r2SCAN+rVV10 run on SnZr2HfSe8 [P-3m1], substitutional vanadium impurity at the Sn site, 1 in every 4 substituted finished: substitution energy E_sub = -0.50 eV
HSE06 run on ordered InP0.5As0.5 [Pca21], (100) face, 10.9 Å thick finished: electron affinity = 4.21 eV
PBEsol run on CdBaS2 [Pnma], neutral missing Ba atom (v(Ba)), periodic cell with 32 atoms (remark: doubtful: the moment doesn't fit the electron count, so bands are partly filled on this k-mesh) finished: cell spin magnetic moment = 0.714 μB, largest on-site spin moment = 0.129 μB
r2SCAN+rVV10 run on AlZnRhIr [F-43m], substitutional Ni impurity at the Rh site (Ni(Rh)), 1 in every 8 substituted finished: density of states within about 0.4 eV of the Fermi energy = 0.259 states/eV per atom
HSE06 run on Ti3Si5C8 [Pm], neutral missing C atom (v(C)) (site 6 of 8), periodic cell with 32 atoms (remark: doubtful: the moment doesn't fit the electron count, so bands are partly filled on this k-mesh) finished: calculated max. energy gap near EF = 0.698 eV, calculated energy of the lowest unoccupied state relative to the highest occupied state = 0.000 eV, cell spin magnetic moment = 1.5 μB, largest on-site spin moment = 0.347 μB
PBEsol run on Ni5CoPtFe2 [Cm] finished: formation enthalpy = -0.07 eV/atom
HSE06 run on FrCrSe2 [R3m] finished: calculated bandgap = 1.50 eV
HSE06 run on pyrite-type PbO2, substitutional Al impurity at the Pb site (Al(Pb)), 1 in every 16 substituted (remark: doubtful: it includes the strain energy of another functional's geometry) finished: substitution energy E_sub = -3.29 eV
HSE06 run on NbAlSc2O7 [Cm], (010) face, 4.4 Å thick finished: VBM depth below vacuum = 6.55 eV
r2SCAN run on Ca2Ag3In2 [C2/m], (001) surface, 6.5 Å film finished: work function = 3.58 eV
r2SCAN run on SnRh2Y [P63/mmc] finished: cell length a = 4.457 Å, c lattice constant = 8.996 Å, ρ = 8.871 g cm⁻³, mean distance to the closest neighbouring atom = 2.755 Å, min. internuclear distance = 2.679 Å
r2SCAN run on TiCsSe2 [C2/c] finished: cell volume per atom = 36.0 Å^3/atom
MACE-MPA-0 (machine-learned potential) run on ordered Hg0.5Zn0.5Se [P-4m2], neutral interstitial O atom (O(i)), 32-site supercell, all Δμ = 0 relative to the elemental phases finished: E_f = -0.15 eV
PBEsol run on Al2ZnY3 [P4/mmm], substitutional Ni impurity at the Al site (Ni(Al)), 1 in every 8 substituted finished: density of states within about 0.4 eV of the Fermi energy = 0.673 states/eV per atom
LDA+U run on delafossite CuInO2 [R-3m], Nb substituting for In, 25% Nb (remark: doubtful: the moment doesn't fit the electron count, so bands are partly filled on this k-mesh) finished: cell spin magnetic moment = 1.291 μB, largest on-site spin moment = 0.828 μB
r2SCAN run on Nb5Mo4Ru [P4/mmm], (110) surface, 6.8 Å film finished: mean distance to the closest neighbouring atom = 2.698 Å, extent of the slab's atomic coordinates along the surface normal = 4.532 Å, min. internuclear distance = 2.565 Å
r2SCAN+D3(BJ) run on Ba2NCl [R-3m] finished: calculated max. energy gap near EF = 1.225 eV, calculated energy of the lowest unoccupied state relative to the highest occupied state = 1.225 eV
r2SCAN run on BiRh2MgO6 [R3], substitutional C impurity at the O site (C(O)) (3-fold site), 1 in every 24 substituted finished: substitution energy E_sub = 4.41 eV
vdW-DF-cx run on Al2NiLu [Cmcm], (001) face, 16.9 Å thick finished: work function = 4.11 eV
r2SCAN run on GaBaF5 [C2/c] finished: calculated bandgap = 6.80 eV
WC run on In3Sc2YN6 [Cm], neutral missing Sc atom (v(Sc)) (site 1 of 2), periodic cell with 24 atoms finished: cell spin magnetic moment = 2.918 μB, largest on-site spin moment = 0.390 μB
PBEsol run on MnPdNi4 [P4mm] finished: cell volume per atom = 11.6 Å^3/atom
r2SCAN run on Cd3S2Se [Fdd2], (010) face, 6.3 Å thick finished: VBM depth below vacuum = 6.06 eV
TM run on Pb3GeO8 [P2] finished: calculated bandgap = 0.00 eV